Computed values

r2SCAN meta-GGA predicts that Ni2AuSi (space group P4/mmm) (on the lattice of Ni2AuGa) (remark: doubtful) has a magnetic moment of 0.1 μB/atom. MS-B86bl gives spinel MgV2O4 (space group Fd-3m) (-0.8% uniaxial strain along [001]) (remark: not the ground state) a magnetic moment of 0.6 μB/atom. r2SCAN meta-GGA gives cubic AuFe4Nb (space group F-43m) a magnetic moment of 1.4 μB/atom. HSE06 hybrid DFT gives monoclinic V2ZrS2Se4 (space group C2/m) a magnetic moment of 0.2 μB/atom. HSE06 hybrid DFT predicts that rhombohedral perovskite AlPrO3 has a magnetic moment of 0.4 μB/atom. LDA (VWN) gives hexagonal VTe2 (space group P-6m2) a magnetic moment of 0.3 μB/atom. AM05 predicts that orthorhombic Cu5Cr (space group Cmmm) (lattice fixed to that of CrRh5) has a magnetic moment of 0.7 μB/atom. r2SCAN meta-GGA gives ZrMn2O6 (space group P-31m) (at 10 GPa) (remark: not the ground state) a magnetic moment of 0.7 μB/atom. r2SCAN meta-GGA gives hexagonal FeInO3 (at 6 GPa) (remark: not the ground state) a magnetic moment of 1.0 μB/atom. vdW-DF-C09 predicts that orthorhombic Fe2Sr3O5 (space group Immm) (at 2 GPa) has a magnetic moment of 0.6 μB/atom. r²SCAN+rVV10 predicts that NiWO4 (space group P2/c) (+1.5% biaxial strain in the (010) plane, other dimensions held) (remark: not the ground state) has a magnetic moment of 0.3 μB/atom. r2SCAN meta-GGA gives monoclinic VCa5O6 (space group C2/m) (remark: not the ground state) a magnetic moment of 0.2 μB/atom. LDA+U predicts that rhombohedral Ni3PtO6 (space group R3) (+1% equibiaxial strain in (0001)) has a magnetic moment of 0.0 μB/atom. WC predicts that Heusler SnRu2Mn (remark: not the ground state) has a magnetic moment of 0.8 μB/atom. HISS predicts that tetragonal Bi2Mn2Ba (space group I4/mmm) (at 0.5 GPa) has a magnetic moment of 0.0 μB/atom. DFT (PBEsol) predicts that L12 Pd3Mn has a magnetic moment of 1.1 μB/atom. rMS-RPBEl gives tetragonal VNbF6 (space group I4/mmm) (ε_[110] = +1%, uniaxial) a magnetic moment of 0.0 μB/atom. r2SCAN meta-GGA predicts that AgMnInSe3 (space group P1) has a magnetic moment of 0.0 μB/atom. DFT (PBEsol) gives cubic RhRuFeGe (space group F-43m) a magnetic moment of 1.1 μB/atom. HSE06 hybrid DFT gives hexagonal MnP2 (space group P6/mmm) (remark: not the ground state) a magnetic moment of 0.0 μB/atom. WC gives cubic AlNiCrTi (space group F-43m) a magnetic moment of 0.4 μB/atom. DFT-LDA predicts that L10 PdMn (space group P4/mmm) (ε_[110] = -1.5%, uniaxial) has a magnetic moment of 0.0 μB/atom. PBEsol+SOC gives tetragonal Mn2Au3 (space group I4/mmm) (remark: not the ground state) a magnetic moment of 1.6 μB/atom. LDA+SOC predicts that tetragonal CdMn2Si (space group P4/mmm) has a magnetic moment of 1.1 μB/atom.